Calculated properties

| crystal | space group | functional | result |
|---|---|---|---|
| UGa2PbBr8 | P2/m, no. 10 | r2SCAN+U | on-site magnetic moment m_U 1.98 μ_B |
| RbGa(SeO4)2 | P-3 | HSE06 hybrid DFT | calculated direct band gap 5.45 eV; calculated E$_{g}$^SOC 5.29 eV |
| K3TmV2O8 | P-3m1 | r2SCAN shifted to the HSE06 gap | RI (long-wavelength limit) 1.83; optical dielectric constant 3.34; refractive index at 589 nm 1.87; long-wavelength birefringence 0.071; birefringence at 589 nm 0.076; reciprocal dispersive power 29 |
| Ba$_{2}$GaSbAs | No. 11 | r2SCAN+rVV10 | occupied Sb 5s band centre relative to E$_{F}$ -9.38 eV; n(Sb 5p) per atom summed over filled states 4.0; occupied Sb 5p band centre relative to E$_{F}$ -2.51 eV; n(As 4s) per atom summed over filled states 1.7; occupied As 4s band centre relative to E$_{F}$ -10.27 eV; n(As 4p) per atom summed over filled states 4.5 |
| LaMg$_{2}$AuSn intermetallic | No. 107 | r2SCAN meta-GGA | DOS at E$_{F}$ 0.39 per eV per atom |
| BaNi$_{6}$Al$_{12}$ intermetallic | No. 166 | r2SCAN meta-GGA | lightness (L*) 81; colour parameter a* 1; CIE b* 3; chroma C* 3 |
| La$_{2}$PdAg intermetallic | No. 38 | r2SCAN meta-GGA | lanthanum 5d density of states at the Fermi energy per eV per lanthanum atom 1.35; lanthanum 4f density of states at the Fermi energy per eV per lanthanum atom 0.13; palladium 4d density of states at the Fermi energy per eV per palladium atom 0.13; silver 4d density of states at the Fermi energy per eV per silver atom 0.058 |
| Mg3Ir | P63/mmc | r2SCAN meta-GGA | interband contribution to ε$_{2}$ at 3 eV 12; interband contribution to ε$_{2}$ at 5 eV 4.1 |
| rubidium cerium indium sulfide (Rb$_{3}$Ce$_{3}$InS$_{8}$) | No. 166 | r2SCAN+rVV10 | net spin moment 0.0 μB/atom |
| C$_{5}$H$_{9}$AuBr$_{3}$N | No. 62 | r2SCAN+rVV10 | distance to the convex hull 183 meV atom⁻¹; cohesive energy of the solid 3.94 eV atom⁻¹; theoretical density 3.25 g/cm³; formation energy with SOC -0.124 eV atom⁻¹ |
| yttrium manganese telluride (Y$_{2}$MnTe$_{4}$) | No. 227 | r2SCAN+rVV10 | tellurium 5p band centre (filled states only, valence band top at zero) -2.00 eV |
| TlHg2UF6 | Fm-3m | r2SCAN+U | volume per atom 24 Å³ per atom |
| Na$_{2}$Mn(CO$_{3}$)$_{2}$ | No. 148 | r2SCAN+U shifted to the HSE06 gap | RI (long-wavelength limit) 1.63; optical dielectric constant 2.65; refractive index at 589 nm 1.65; long-wavelength birefringence 0.174; birefringence at 589 nm 0.185; reciprocal dispersive power 50 |
| C4H9FeN2O2S | C2/m | r2SCAN+rVV10 | n(N 2p) per atom summed over filled states 2.9; nitrogen 2p band centre (filled states only, valence band top at zero) -6.50 eV; n(H 1s) per atom summed over filled states 0.6; hydrogen 1s band centre (filled states only, valence band top at zero) -4.73 eV; n(Fe 3d) per atom summed over filled states 6.5; iron 3d band centre (filled states only, valence band top at zero) -1.80 eV |
| BiUVO6 | P-31c | r2SCAN+U | magnitude of the spin contribution to the vanadium magnetic moment in the presence of SOC 1.45 μ_B |
| CrV2(PO4)3 | C2/c | r2SCAN+U | P–O nearest-neighbor distance 1.49 Å; V–O nearest-neighbor distance 1.92 Å; Cr–O nearest-neighbor distance 2.03 Å |
| RhPtGa$_{4}$ intermetallic | No. 141 | r2SCAN meta-GGA | ΔE$_{f}$ -0.6 eV atom⁻¹ |
| lanthanum manganese silicide (LaMnSi$_{2}$) | No. 63 | r2SCAN meta-GGA | (ρλ)_max (worst transport axis) 55.2 ×10⁻¹⁶ Ω m² |
| Sr$_{2}$MgAsP | No. 36 | r2SCAN+rVV10 | conduction-band density-of-states effective mass 0.51 m₀; CB effective density of states at 300 K 9.3e+18 per cm³; spacing of the two lowest CBs 0.67 eV; hole effective mass 0.76 m₀; hole density-of-states effective mass 0.91 m₀; effective density of states in the valence band at 300 K 2.2e+19 per cm³ |
| actinium nickel osmium oxide (AcNiOsO$_{6}$) | No. 149 | r2SCAN+U | hole effective mass in the ab plane 4.3 m₀; hole eff. mass (c direction) 13 m₀ |
| TlCuOsO5 | C2/c | r2SCAN meta-GGA | ΔE$_{f}$ -0.9 eV atom⁻¹ |
| Y$_{2}$ScPd$_{3}$ intermetallic | No. 164 | r2SCAN meta-GGA | interband contribution to ε$_{2}$ at 0.5 eV 14; interband contribution to ε$_{2}$ at 0.75 eV 5.5; interband contribution to ε$_{2}$ at 1 eV 7.1; interband contribution to ε$_{2}$ at 1.25 eV 14; interband contribution to ε$_{2}$ at 1.5 eV 13; interband contribution to ε$_{2}$ at 2 eV 7.2 |
| ZrCu$_{4}$ZnAl$_{2}$ intermetallic | No. 166 | r2SCAN meta-GGA | n(Zr 4d) per atom summed over filled states 3.3; occupied Zr 4d band centre relative to E$_{F}$ -2.03 eV; n(Cu 3d) per atom summed over filled states 9.7; occupied Cu 3d band centre relative to E$_{F}$ -3.56 eV; n(Zn 3d) per atom summed over filled states 10; occupied Zn 3d band centre relative to E$_{F}$ -7.76 eV |
| FrHCl2 | Immm | HSE06 hybrid DFT | calculated band-gap energy 6.3 eV |
| Ba$_{3}$H$_{5}$Cl | No. 63 | r2SCAN meta-GGA | conduction-band density-of-states effective mass 1.8 m₀; CB effective density of states at 300 K 6.2e+19 per cm³; spacing of the two lowest CBs 0.17 eV; hole effective mass 0.92 m₀; hole density-of-states effective mass 1.2 m₀; effective density of states in the valence band at 300 K 3.1e+19 per cm³ |
| YNiCuSn | F-43m | r2SCAN meta-GGA | mean Bader charge on yttrium atoms 1.55 e; mean Bader charge on nickel atoms -0.73 e; mean Bader charge on copper atoms -0.44 e; mean Bader charge on tin atoms -0.37 e |
| Mg$_{14}$ZrGa intermetallic | No. 38 | r2SCAN meta-GGA | n(Zr 4d) per atom summed over filled states 3.8; occupied Zr 4d band centre relative to E$_{F}$ -1.27 eV; n(Ga 4s) per atom summed over filled states 1.6; occupied Ga 4s band centre relative to E$_{F}$ -6.23 eV; n(Ga 4p) per atom summed over filled states 3.4; occupied Ga 4p band centre relative to E$_{F}$ -2.50 eV |
| Ni$_{4}$Rh$_{4}$Zn intermetallic | No. 139 | r2SCAN meta-GGA | average Bader volume per Ni atom 10.9 Å^3; average Bader volume per Rh atom 14.7 Å^3; average Bader volume per Zn atom 10.5 Å^3 |
| kagome iron monostannide | No. 191 | r2SCAN meta-GGA | interband contribution to ε$_{2}$ at 0.5 eV 66; interband contribution to ε$_{2}$ at 0.75 eV 47; interband contribution to ε$_{2}$ at 1 eV 37; interband contribution to ε$_{2}$ at 1.25 eV 27; interband contribution to ε$_{2}$ at 1.5 eV 18; interband contribution to ε$_{2}$ at 2 eV 15 |
| ZrCuZn intermetallic | No. 187 | r2SCAN meta-GGA | V$_{zz}$(Zr) 3.01 ×10²¹ V/m²; asymmetry parameter of the electric field gradient at Zr 0.00; Zr NQCC (absolute value) 12.8 MHz; highest Zr NQR frequency 3.84 MHz; V$_{zz}$(Cu) 3.88 ×10²¹ V/m²; asymmetry parameter of the electric field gradient at Cu 0.00 |
| Ba$_{3}$Zn$_{8}$In$_{3}$ intermetallic | No. 71 | r2SCAN meta-GGA | absorption cross section per particle volume (C$_{abs}$/V) for a small sphere immersed in water, 400 to 700 nm 16 μm²/μm³; absorption cross section per particle volume (C$_{abs}$/V) for a small sphere immersed in water, 700 to 1350 nm 3.8 μm²/μm³ |
| lithium tantalum oxide (Li$_{2}$TaO$_{3}$) | No. 12 | r2SCAN meta-GGA | elastic constant C$_{11}$ 278 GPa; elastic constant C$_{12}$ 104 GPa; elastic constant C$_{13}$ 23.5 GPa; elastic constant C$_{22}$ 287 GPa; elastic constant C$_{23}$ 40.0 GPa; elastic constant C$_{33}$ 212 GPa |